Simulation summary

| Crystal | Case | Functional | WBI(Sc–O_ligand) | Minimum Sc–water Wiberg bond order | WBI_max(Sc–OH₂) |
|---|---|---|---|---|---|
| aqueous species Sc(H₃SiO₄)(H₂O)₅²⁺ | octahedral, singlet, ligand bound by 1 O, protonated at O ×3; ligand, in any protonation state: silicate | ωB97M-V/SMD//B3LYP-D4 with no outer waters | 0.78 | 0.33 | 0.37 |